Compound & Symmetry & Theory & Remark & Result \\
\hline
ZnLi2GeO4 & No. 31 & r2SCAN & - & electron mass parallel to the a-axis 0.36 m_e; electron mass parallel to the c-axis 0.41 m_e; electron effective mass along [010] 0.45 m_e \\
In2ZnCl8 & No. 12 & HSE06 & - & calculated band gap 4.27 eV \\
alpha-VAgO3 & No. 15 & r2SCAN & - & Ag 4d orbital occupancy per atom 9.8; normalized first moment of the occupied Ag 4d projected density of states about the VBM -1.66 eV; V 3d orbital occupancy per atom 3.0; normalized first moment of the occupied V 3d projected density of states about the VBM -4.28 eV; O 2p orbital occupancy per atom 4.8; normalized first moment of the occupied O 2p projected density of states about the VBM -3.60 eV \\
InCo2Y & No. 51 & r2SCAN & - & Y 4d orbital occupancy per atom 2.2; centroid of the occupied Y 4d PDOS (E_F = 0) -2.43 eV; Co 3d orbital occupancy per atom 7.7; centroid of the occupied Co 3d PDOS (E_F = 0) -2.75 eV; In 5s orbital occupancy per atom 1.2; centroid of the occupied In 5s PDOS (E_F = 0) -6.22 eV \\
C6H5F & No. 96 & r²SCAN+rVV10 shifted to the HSE06 gap & - & ordinary-ray index of refraction at a wavelength of 589 nm 1.81; RI at 589 nm (along c) 1.68 \\
MoKCl6 & No. 15 & r²SCAN+U+rVV10 & - & critical temperature for antiferromagnetic order 3.0 K; mean-field critical temperature 4.3 K; T_CW 0.92 K; magnon bandwidth 3.5 meV; speed of the fastest magnons 0.95 km/s; slowest magnon speed 0.39 km/s \\
TaCs2I2Cl4 & No. 139 & r²SCAN+rVV10 shifted to the HSE06 gap & - & ordinary-ray index of refraction at a wavelength of 589 nm 1.82; RI at 589 nm (along c) 1.89 \\
Ag2TeSe4 & No. 55 & r²SCAN+rVV10 & - & imaginary part of the interband dielectric function at 0.5 eV 48; imaginary part of the interband dielectric function at 0.75 eV 30; imaginary part of the interband dielectric function at 1 eV 24; imaginary part of the interband dielectric function at 1.25 eV 19; imaginary part of the interband dielectric function at 1.5 eV 16; imaginary part of the interband dielectric function at 2 eV 13 \\
Zn8Ag4La & No. 139 & r2SCAN & - & real part of the dielectric function at 633 nm -13; ε″(633 nm) 16 \\
In5Ba5O12 & No. 2 & r2SCAN & metallic, and in good metals electrons carry most of the heat & B/G 2.44; longitudinal speed of sound 4.89 km/s; transverse elastic wave velocity v_t 2.52 km/s; average elastic wave velocity v_m 2.82 km/s; Debye temperature (Θ_D) 327 K; theoretical minimum κ_L 0.84 W/(m K) \\
CdKCsF4 & No. 107 & r2SCAN & - & Cs 5p orbital occupancy per atom 5.9; normalized first moment of the occupied Cs 5p projected density of states about the VBM -5.40 eV; K 3p orbital occupancy per atom 6.0; normalized first moment of the occupied K 3p projected density of states about the VBM -10.98 eV; Cd 4d orbital occupancy per atom 9.9; normalized first moment of the occupied Cd 4d projected density of states about the VBM -5.06 eV \\
C16H16Cl2N2O3 & No. 2 & r²SCAN+rVV10 & - & m_e* at 7° from b 25 m_e \\